HISS run on an O vacancy with added N near the interface of amorphous SiO2 on amorphous InGaZnO4 (model 2), 1.3 Å into the amorphous InGaZnO4 from interface 2 (remark: one site in one model; shallow levels aren't counted; the passivant doesn't stay bonded at the defect; includes a wider rearrangement of the stack) finished: energetically favored charge state with the Fermi level at the top of the valence band of amorphous InGaZnO₄ = 4 e, equilibrium defect charge in the n-type limit, E_F = E_C of amorphous InGaZnO₄ = -1 e
r2SCAN run on In-on-Al substitutional defect near the amorphous Al₂O₃/amorphous InGaZnO₄ heterointerface, 5-coordinated site (all O) in amorphous InGaZnO₄, 0.2 Å away from interface 1 (remark: one site in one model; shallow levels aren't counted) finished: energetically favored charge state with the Fermi level at the top of the valence band of amorphous InGaZnO₄ = 2 e, equilibrium defect charge in the n-type limit, E_F = E_C of amorphous InGaZnO₄ = 0.00 e